When rhombohedral B₅PAs₃Sb in R3m ((101̄0) plane strained biaxially by +2%) is calculated with MACE-MPA-0 (machine-learned potential), the volume per atom is 14.7 Å³/atom.
We ran GGA-PBEsol on half-Heusler TiPtGe in F-43m (+2.4% biaxial strain in the (110) plane) and found that its volume per atom is 17.7 Å³/atom.
We ran SevenNet-l3i5 (machine-learned potential) on tetragonal CdSnTe₂ in P4/mmm and found that its volume per atom is 30.7 Å³/atom.
We ran HSE on PbAu2SiSe4 in I222 and found that its volume per atom is 28.4 Å³/atom.
When orthorhombic V₂CuSi in Ama2 is calculated with r²SCAN, the volume per atom is 12.6 Å³/atom.
We ran r²SCAN on rhombohedral La₄Zn₂Mg in R3̄m and found that its volume per atom is 29.6 Å³/atom.
We ran WC on trigonal PbZn₅S₅Se in P3m1 and found that its volume per atom is 21.6 Å³/atom.
We ran SevenNet-0 (machine-learned potential) on tetragonal Al₂GeSe in I4̄2d ((001) plane strained biaxially by -1.6%) and found that its volume per atom is 23.5 Å³/atom.